Simulation summary

Compound  Symmetry  System  Theory  Remark  Result
B19 TiNi  Pmma, No. 51  -  MACE-MPA-0 (machine-learned potential)  without LO-TO splitting  highest optical phonon frequency at Γ 244 1/cm
triclinic InPS3Se  P1, No. 1  +3% uniaxial strain parallel to [001]  PET-OMAD-S+D3(BJ) (machine-learned potential)  -  strain-induced change in total energy 2.423 meV/atom; uniaxial stress σ (positive in tension) 1.121 GPa
LiCu2Si  Fm-3m  at 15 GPa  r²SCAN  -  calculated energy band gap 0.00 eV
Sc2AlGa  Fm-3m  -  r²SCAN  -  cell volume per atom 18.9 Å3/atom
AgPS  Pnma  -2.4% biaxial strain in the (001) plane  PET-OMAD-S (machine-learned potential)  -  lowest optical phonon frequency at Γ (imaginary shown as negative) 31.84 1/cm
RbLaHgBr6  P312  at 1 GPa  SevenNet-0 (machine-learned potential)  -  cell volume per atom 38.2 Å3/atom
orthorhombic YRuAl2  Cmcm, No. 63  -  optB86b-vdW  doubtful: it includes the strain energy of another functional's geometry  formation energy from the elements -0.57 eV per atom
monoclinic Lu2PdPtP2  Cm, No. 8  -  SOGGA  doubtful: it includes the strain energy of another functional's geometry  enthalpy of mixing ΔH_mix from the P-6m2 end members LuPtP and LuPdP -0.025 meV/atom